Computed values

Calculations on oxygen at an interstitial site in Al3YN4 (space group Cm, No. 8) (ordered phase of the alloy) with DD-RSH-CAM yield a distance from the O atom to its nearest neighbour, Al (charge +2) of 1.73 Å.